Calculated properties

trigonal CaMg$_2$Sb$_2$O$_8$ in P-3 / PBEsol / CBM effective mass: 0.45 m0
rhombohedral In$_4$NP$_3$ in R3m, +3% biaxial strain parallel to (0001) / r2SCAN (remark: doubtful: the average over energy may be far from the value at the Fermi level itself, and can even change the other way) / D(E) averaged from about 0.2 eV below to about 0.2 eV above E$_F$: 0.043 states/eV per atom
rhombohedral Pb$_2$SnBr$_6$ in R-3m / rSCAN / harmonic average of the effective mass of holes over crystal directions: 2.175 m0
trigonal ordered Sn$_{0.25}$Si$_{0.75}$ in P-3m1 / SCAN0 (remark: doubtful) / calculated VBM–CBM gap: 1.24 eV
tetragonal ordered Mo$_{0.5}$W$_{1.5}$Nb in P4/mmm / SCAN+rVV10 / V/N: 16.2 Å3/atom
orthorhombic ZrF$_4$ in Fddd, constrained to the PtF$_4$ lattice / r2SCAN / calculated lowest direct bandgap: 6.192 eV
GaAl3SbAs3 in Pmm2 / LDA / ΔE$_{mix}$ vs. Pmm2 GaAl$_3$As$_4$ and Pmm2 GaAl$_3$Sb$_4$: 11.19 meV/atom
rhombohedral Ge$_3$Sn$_4$ in R3m / PET-OMat-S (machine-learned potential) / V/N: 31.1 Å3/atom
orthorhombic ordered In$_{0.8}$Ga$_{0.2}$As in Imm2 / HSE06 / calculated VBM–CBM gap: 0.50 eV [measured: In0.8Ga0.2As (alloy, F-43m): band gap = 0.51 eV (film, 300 K, direct; epitaxial single crystal on (100) GaAs, n = 1e17-1e18 cm-3, electroreflectance)]
cubic MnIr$_7$ in Fm-3m / SevenNet-0 (machine-learned potential) (remark: not the ground state) / lowest zone-center optical phonon frequency (negative if imaginary): 40.21 cm⁻¹
orthorhombic Ti$_3$C in Immm / HSE06 / heat of formation: -0.53 eV per atom
tetragonal Na$_3$SbSe$_4$ in I-42m / PBEsol (remark: without LO-TO splitting) / highest optical phonon frequency at Γ: 247 cm⁻¹
tetragonal AgCu$_5$ in P4/mmm, at p = 10 GPa / r2SCAN / V/N: 11.7 Å3/atom
hexagonal ScInSe$_2$ in P6$_3$/mmc, constrained to the ScInS$_2$ lattice / MACE-MPA-0 (machine-learned potential) / lowest zone-center optical phonon frequency (negative if imaginary): 47.02 cm⁻¹
rhombohedral AlRhF$_6$ in R-3, [1-100] axis strained uniaxially by -1.5% / r2SCAN / lattice parameter a: 4.796 Å / unit-cell parameter c: 13.16 Å / density: 4.601 g/cm^3 / mean NN distance: 1.828 Å / minimum distance from F to its nearest neighbors: 1.805 Å / largest F–ligand distance in the first coordination shell: 1.982 Å
rhombohedral CsAcSSe in R3m / AM05 / CBM effective mass: 0.58 m0